Computed values

B2 barium telluride by HSE => calculated minimum direct band gap 1.72 eV